Calculated properties

With PBE0-D3(BJ)/SMD//B3LYP-D4 with 12 explicit outer waters, we obtain for the protolytic equilibrium [Ta(H3SiO4)2(OH)3(H2O)] ⇌ [Ta(H3SiO4)2(OH)4]⁻ + H⁺ in aqueous medium (ligand, in any protonation state: silicate) (remark: the same calculation in ωB97M-V/SMD missed its lab check; the method's mean absolute error on like measurements is 2.2 log units) an acidity constant pK_a at 25 °C of 0.5.

Calculations on NO(ads) on Ir(111) with an initial EtCp coverage of 1.9 per nm² (periodic surface cell of 1.61 square nanometres) with rev-vdW-DF2 (remark: this method missed its lab check on clean surfaces; the layer rearranges into a lower form than its reference) yield a binding energy to the surface (negative if bound) of -2.32 eV.

Calculations on [Ba(OH)(H2O)7]⁺ in aqueous solution (snub disphenoid, spin singlet) with ωB97M-V/SMD//B3LYP-D4 with no outer waters yield a Wiberg bond index (WBI) between Ba and the hydroxo ligand of 0.06 and a greatest Ba–Ow Wiberg index among the water ligands of 0.04.

With rev-vdW-DF2, we obtain for the reaction MoH2(EtCp)2* + H* → MoH2(EtCp)* + EtCpH* on Mo(110) precovered with 9.1 H per nm² (1.75 nm² cell, EtCpH: 1-ethylcyclopentadiene) (remark: the barrier may be too low, as DFT didn't follow the whole path; DFT didn't follow the whole path) a Mo-C separation at the saddle point for the dissociating bond of 2.35 angstrom, a C–H distance in the transition state, forming bond of 1.50 angstrom, an abs(ν_imag) at the TS, rigid slab of 871 cm-1, a net Bader charge of the adsorbate at the transition state of -0.90 e and a ΔZPE‡ (forward) of 0.00 eV.

With r2SCAN+rVV10, we obtain for the removal of one surface atom as NbI5(g) on bare Nb(110) following iodine adsorption, 13.0 × 10¹⁴ cm⁻² I added (in-plane supercell area: 0.92 nm2) (remark: not checked against measurements; a rebuilt layer, which a real surface needn't reach; an upper bound) a removal energy at the easiest site found, with any ligands taken from the surface of 2.19 eV.

With ωB97X-D3(BJ), we obtain for the pre-reactive complex for gas-phase ligand exchange between HfH3Cl and AlH3 to form HfH4 and AlH2Cl (calculated as a singlet) an Al–Cl distance (bond formed in the reaction) of 4.40 angstrom and an Al–Cl Mayer BO (bond made in the reaction) of 0.00.

With HSE06 on r2SCAN geometries, we obtain for a Zn atom (bonded to 4 O at 1.89 to 2.04 Å) in amorphous In-Ga-Zn oxide (In:Ga:Zn = 5:1:6) (defect-free, quenched sample 7) (remark: such values missed their lab check; a learned potential made the glass) a zinc-67 quadrupolar coupling C_Q of 21.2 MHz.

Calculations on the point defect Mg_i in cubic diamond (carbon) (q = -2) with r²SCAN yield a d(Mg–C) for the 4th nearest C atom of 1.92 angstrom, a bond-stretching force constant k between Mg and its 4th closest C atom of 15.2 eV/Å², a d(Mg–C) for the 5th nearest C atom of 2.03 angstrom, a bond-stretching force constant k between Mg and its 5th closest C atom of 9.1 eV/Å², a d(Mg–C) for the 6th nearest C atom of 2.04 angstrom and a bond-stretching force constant k between Mg and its 6th closest C atom of 8.5 eV/Å².

With PBEsol + harmonic transition-state theory on rescaled r2SCAN geometries and vibrations, we obtain for F_i diffusion in NiSi2 (nickel disilicide) in Fm-3m (remark: not checked against measurements; most of the impurity would be trapped at vacancies, so a measured diffusivity would be lower) a log10 diffusivity (m²/s, T = 100 °C) of -21.3, a log10 diffusivity (m²/s, T = 400 °C) of -14.6, a log10 diffusivity (m²/s, T = 800 °C) of -11.5, a diffusion activation energy Q (from the slope of the Arrhenius plot at 400 °C) of 1.12 eV and a log₁₀[D₀/(m² s⁻¹)] at 400 °C of -6.2.

Calculations on the fourth transition state (TS4) of HF2⁻ attack on the Si-N bond of the SiCN model cluster SiF3-N(CH3)2 in water (3 further explicit waters, etchant at 1 mol/L, associative path; at this point: Si-N breaks) with ωB97M-V/SMD//B3LYP-D4 yield a Wiberg bond index of the Si–N bond to the leaving group of 0.08, an intrinsic atomic orbital partial charge on the central silicon atom of 2.06 e and an IAO-derived partial atomic charge on the N being displaced of -0.52 e.

With r2SCAN ΔSCF on r2SCAN+rVV10 geometries, we obtain for an O atom (bonded to O and 2 Zr of the surface) of adsorbed atomic O on bare monoclinic-phase ZrO2 (-111) substrate (at a coverage of 0.75/nm²) (remark: not checked against measurements) an initial-state contribution to the O 1s core-level shift relative to O bonded to 2 H in gas-phase H2O of 1.81 eV.

Calculations on the reaction CO* → C* + O* on Si-terminated TaSi2(10-12) precovered with 5.9 O per nm² (periodic surface cell of 1.53 square nanometres) with RPBE//rev-vdW-DF2 (remark: the surface itself rearranges; the barrier may be too high, as the path starts above the reactants' lowest state) yield an activation energy (Ea) relative to the adsorbed reactant state of 1.58 eV and an ETS − E(separately adsorbed products) of 2.62 eV.

Calculations on the reaction NiCp(NO)* → Ni(cyclo[CCHCHCHCH])(NO)* + H* on Al/Ni-terminated NiAl(110) precovered with 6.4 CH3 per nm² (periodic surface cell of 0.94 square nanometres) with rev-vdW-DF2 (remark: the layer rearranges into a higher form than its reference, and a lower one may exist) yield a C-H separation at the saddle point for the dissociating bond of 1.72 angstrom, an abs(ν_imag) at the TS, rigid slab of 886 cm-1, a net Bader charge of the adsorbate at the transition state of -2.08 e and a ΔZPE‡ (forward) of -0.18 eV.

With harmonic transition-state theory on r2SCAN+rVV10//rev-vdW-DF2, we obtain for the dissociation of adsorbed SiH3Cl into adsorbed SiH3 and Cl on I-covered, Si-terminated tetragonal MoSi2(112) (5.6 I nm⁻²) (periodic surface cell of 1.24 square nanometres) (remark: the same calculation in rev-vdW-DF2 missed its lab check on clean surfaces' barriers; the surface itself rearranges; the barrier may be too high, as the path starts above the reactants' lowest state; the layer rearranges into a higher form than its reference, and a lower one may exist; the search may have missed a lower arrangement of the layer) a log10 k_fwd (s⁻¹) at 200 °C of -5.5, a log10 k_fwd (s⁻¹) at 300 °C of -2.6, a log10 k_fwd (s⁻¹) at 400 °C of -0.6 and a log10 of the site-normalized backward rate constant in s⁻¹ at unit coverages, 300 °C of 0.2.

With PBEsol ΔSCF on r2SCAN+rVV10 geometries, we obtain for a Cl atom (bonded to B, and to Hf of the surface) of intact adsorbed BCl3 on hydroxylated m-HfO2(001) slab with 7.6 bridge-bonded OH per nm² of surface (at a coverage of 0.95/nm²) (remark: its lab check passed, but had no case like this) a Cl 2p3/2 binding energy (referenced to the vacuum level of the adsorbate-free surface, calibrated to one measured line) of 204.38 eV.

With G0W0@ωB97X-D3(BJ)//ωB97X-D3(BJ), we obtain for gaseous HOBr (name: hypobromous acid) a binding energy of occupied level 1 counted down from the HOMO, degenerate levels counted once of 10.6 eV, a binding energy of occupied level 2 counted down from the HOMO, degenerate levels counted once of 11.3 eV, a binding energy of occupied level 3 counted down from the HOMO, degenerate levels counted once of 14.1 eV, a binding energy of occupied level 4 counted down from the HOMO, degenerate levels counted once of 14.8 eV and a binding energy of occupied level 5 counted down from the HOMO, degenerate levels counted once of 17.7 eV.